Calculated properties

Q: What does r2SCAN with spin-orbit coupling give for ZnPtTeO6 [P321]?
A: The spin splitting at the valence edge in r2SCAN is 10 meV, the spin splitting at the conduction edge in r2SCAN is 10 meV, the Rashba coefficient of the conduction edge in r2SCAN is 0.16 eV Å, the share of the conduction edge's spins on one axis in r2SCAN is 44 % and the overall share of the conduction edge's spins on one axis in r2SCAN is 44 %.

Task: estimate the r2SCAN with spin-orbit coupling result for KNbO2 [P-6m2].
Answer: spin splitting at the valence edge in r2SCAN 0.000 meV, Rashba coefficient of the valence edge in r2SCAN 0.00 eV Å, spin splitting at the conduction edge in r2SCAN 3 meV and valley splitting of the valence edge in r2SCAN 0.000 meV

Q: What does r2SCAN with spin-orbit coupling give for LiAgSn2Te3 [R3m]?
A: The spin splitting at the valence edge in r2SCAN is 18 meV, the Rashba coefficient of the valence edge in r2SCAN is 0.58 eV Å, the share of the valence edge's spins on one axis in r2SCAN is 50 %, the overall share of the valence edge's spins on one axis in r2SCAN is 50 % and the spin splitting at the conduction edge in r2SCAN is 14 meV.

Task: estimate the r2SCAN with spin-orbit coupling result for LiSbO3 [R3c].
Answer: spin splitting at the valence edge in r2SCAN 1 meV, spin splitting at the conduction edge in r2SCAN 0.000 meV, Rashba coefficient of the conduction edge in r2SCAN 0.01 eV Å and valley splitting of the valence edge in r2SCAN 1 meV

Task: estimate the r2SCAN with spin-orbit coupling result for LaBiOS2 [P4/nmm].
Answer: spin splitting at the valence edge in r2SCAN 0.000 meV, Rashba coefficient of the valence edge in r2SCAN 0.00 eV Å, spin splitting at the conduction edge in r2SCAN 0.000 meV, Rashba coefficient of the conduction edge in r2SCAN 0.00 eV Å and valley splitting of the valence edge in r2SCAN 0.000 meV

Task: estimate the r2SCAN with spin-orbit coupling result for Ge3TeI2Br2 [C2].
Answer: spin splitting at the valence edge in r2SCAN 5 meV, spin splitting at the conduction edge in r2SCAN 13 meV, Rashba coefficient of the conduction edge in r2SCAN 0.32 eV Å, share of the conduction edge's spins on one axis in r2SCAN 54 % and overall share of the conduction edge's spins on one axis in r2SCAN 54 %

Task: estimate the r2SCAN with spin-orbit coupling result for MgZn(OH)4 [P-3m1].
Answer: spin splitting at the valence edge in r2SCAN 0.000 meV, Rashba coefficient of the valence edge in r2SCAN 0.00 eV Å, spin splitting at the conduction edge in r2SCAN 0.000 meV, Rashba coefficient of the conduction edge in r2SCAN 0.00 eV Å and valley splitting of the valence edge in r2SCAN 0.000 meV

Q: What does r2SCAN with spin-orbit coupling give for InGa2AlSb4 [Pmn2_1]?
A: The spin splitting at the valence edge in r2SCAN is 0.000 meV, the Rashba coefficient of the valence edge in r2SCAN is 0.27 eV Å, the share of the valence edge's spins on one axis in r2SCAN is 88 %, the overall share of the valence edge's spins on one axis in r2SCAN is 85 % and the spin splitting at the conduction edge in r2SCAN is 7 meV.

Q: What does r2SCAN with spin-orbit coupling give for CaSnSiO5 [C2/c]?
A: The spin splitting at the valence edge in r2SCAN is 0.000 meV, the Rashba coefficient of the valence edge in r2SCAN is 0.00 eV Å, the spin splitting at the conduction edge in r2SCAN is 0.000 meV, the Rashba coefficient of the conduction edge in r2SCAN is 0.00 eV Å and the valley splitting of the valence edge in r2SCAN is 0.000 meV.

Task: estimate the r2SCAN with spin-orbit coupling result for PbGeBrF3 [P3m1].
Answer: spin splitting at the valence edge in r2SCAN 53 meV, spin splitting at the conduction edge in r2SCAN 49 meV, Rashba coefficient of the conduction edge in r2SCAN 0.78 eV Å and valley splitting of the valence edge in r2SCAN 53 meV

Q: What does r2SCAN with spin-orbit coupling give for PbBiO2Cl [I4mm]?
A: The spin splitting at the valence edge in r2SCAN is 8 meV, the spin splitting at the conduction edge in r2SCAN is 89 meV, the Rashba coefficient of the conduction edge in r2SCAN is 1.00 eV Å, the share of the conduction edge's spins on one axis in r2SCAN is 50 % and the overall share of the conduction edge's spins on one axis in r2SCAN is 50 %.

Task: estimate the r2SCAN with spin-orbit coupling result for BaSr4CaO6 [Pmmm].
Answer: spin splitting at the valence edge in r2SCAN 0.000 meV, Rashba coefficient of the valence edge in r2SCAN 0.00 eV Å, spin splitting at the conduction edge in r2SCAN 0.000 meV, Rashba coefficient of the conduction edge in r2SCAN 0.00 eV Å and valley splitting of the valence edge in r2SCAN 0.000 meV